Computed values

Task: estimate the PBE+U result for Ba₂Pr₂Co₄O₁₁ (barium praseodymium cobalt oxide) (I4/mmm, #139).
Answer: volume per atom 12.8 Å³/atom

Q: What does SevenNet-0 (machine-learned potential) give for V₃W intermetallic (Fm3̄m, #225)?
A: The volume per atom is 14.1 Å³/atom.

Task: estimate the rev-vdW-DF2 result for SnHgS2 (P-6m2).
Answer: volume per atom 30.0 Å³/atom

Task: estimate the PET-OMat-S (machine-learned potential) result for ordered Sc₀.₄In₀.₄Al₀.₂N (R3m, #160).
Answer: volume per atom 11.5 Å³/atom